First-principles data

rhombohedral In3Ga2AsSb4 in No. 160
functional: GGA-PBEsol
volume: 30.9 Å³/atom